monoclinic Tl2NaRbBrCl3 (space group Pm) / DFT-PBEsol (remark: without LO-TO splitting) / ω_max(Γ): 159 1/cm
monoclinic InLuSe2 (space group Cm) / DFT-PBEsol (remark: doubtful: it relaxed to a cell whose proportions differ from the given one's by over 8%; without LO-TO splitting) / ω_max(Γ): 165 1/cm
tetragonal MoFr2OCl5 (space group I4mm) / HISS (remark: without LO-TO splitting) / ω_max(Γ): 1054 1/cm
alpha-ZnP2 (space group P43212), +3% shear strain between [001] and [100] / DFT-PBEsol (remark: without LO-TO splitting) / ω_max(Γ): 475 1/cm
tetragonal In3AuBa (space group I4mm), -1% biaxial strain in the (110) plane / hybrid DFT (HSE06) (remark: without LO-TO splitting) / ω_max(Γ): 151 1/cm
trigonal Ta2Si3C5 (space group P3m1) / SevenNet-l3i5 (machine-learned potential) (remark: without LO-TO splitting) / ω_max(Γ): 842 1/cm
A15 AuNb3 / PET-OMat-S (machine-learned potential) (remark: without LO-TO splitting) / ω_max(Γ): 234 1/cm
monoclinic Al3Ga2O8 (space group C2/m) / DFT (r2SCAN) (remark: without LO-TO splitting) / ω_max(Γ): 785 1/cm
InAl2NAs2 (space group Immm) / DFT-PBEsol (remark: without LO-TO splitting) / ω_max(Γ): 385 1/cm
monoclinic VNbHf4C6 (space group C2/m) / DFT-PBEsol (remark: without LO-TO splitting) / ω_max(Γ): 716 1/cm
tetragonal Zr2HfSc (space group P4/mmm) / hybrid DFT (HSE06) (remark: without LO-TO splitting) / ω_max(Γ): 190 1/cm
orthorhombic Ru4Sr2Si3Ge (space group Amm2), at 7.5 GPa / DFT (r2SCAN) (remark: without LO-TO splitting) / ω_max(Γ): 429 1/cm
tetragonal InZn2LiO4 (space group I-42m) / optB88-vdW (remark: without LO-TO splitting) / ω_max(Γ): 554 1/cm
cubic ordered Mg0.25Cd0.75O (space group P-43m) / MACE-MPA-0 (machine-learned potential) (remark: without LO-TO splitting) / ω_max(Γ): 478 1/cm
tetragonal WIrO5 (space group I4mm) / DFT (r2SCAN) (remark: without LO-TO splitting) / ω_max(Γ): 1004 1/cm
NaLuSb2O6 (space group R3) / r2SCAN+D3(BJ)-ATM (remark: without LO-TO splitting) / ω_max(Γ): 688 1/cm
orthorhombic VReB2 (space group Amm2) / hybrid DFT (HSE06) (remark: without LO-TO splitting) / ω_max(Γ): 757 1/cm
hexagonal Al3NiIr2Ti3 (space group P-62m) / hybrid DFT (HSE06) (remark: without LO-TO splitting) / ω_max(Γ): 384 1/cm
tetragonal Ge6MoWCo4 (space group I4/mmm) / PET-OMat-S (machine-learned potential) (remark: without LO-TO splitting) / ω_max(Γ): 219 1/cm
LiAgGa2S4 (space group I-4) / MACE-MPA-0 (machine-learned potential) (remark: without LO-TO splitting) / ω_max(Γ): 341 1/cm
tetragonal Au4Pd2Sr (space group I4/mmm) / DFT-PBEsol (remark: without LO-TO splitting) / ω_max(Γ): 218 1/cm
Ga3AlBAs5 (space group R3m) / GFN1-xTB (tight binding) (remark: without LO-TO splitting) / ω_max(Γ): 602 1/cm
cubic Ga4N3P (space group P-43m) / DFT (r2SCAN) (remark: without LO-TO splitting) / ω_max(Γ): 566 1/cm
rhombohedral GdNaSe2 (space group R-3m), -1.6% biaxial strain in the (0001) plane / hybrid DFT (HSE06) (remark: without LO-TO splitting) / ω_max(Γ): 192 1/cm
AgHfZn4 (space group P6/mmm) / DFT-PBEsol (remark: without LO-TO splitting) / ω_max(Γ): 230 1/cm
ZnHgSe2 (space group Cm), +2% uniaxial strain along [001] / MACE-MPA-0 (machine-learned potential) (remark: without LO-TO splitting) / ω_max(Γ): 187 1/cm
tetragonal Sn2PtCuSr (space group I-4m2) / hybrid DFT (HSE06) (remark: without LO-TO splitting) / ω_max(Γ): 179 1/cm
orthorhombic SnCu2SiO6 (space group Pmm2) / HISS (remark: not the ground state; without LO-TO splitting) / ω_max(Γ): 1029 1/cm
tetragonal SnLa2Se (space group P4/mmm) / hybrid DFT (HSE06) (remark: without LO-TO splitting) / ω_max(Γ): 155 1/cm
trigonal Mg5CaP4 (space group P-3m1), +0.8% biaxial strain in the (0001) plane / SevenNet-l3i5+D3(BJ) (machine-learned potential) (remark: without LO-TO splitting) / ω_max(Γ): 309 1/cm
orthorhombic Cu2SiSe3 (space group Imm2), at 2 GPa / DFT-PBEsol (remark: without LO-TO splitting) / ω_max(Γ): 427 1/cm
InAlAsBi (space group P-4m2) / DFT (r2SCAN) (remark: without LO-TO splitting) / ω_max(Γ): 328 1/cm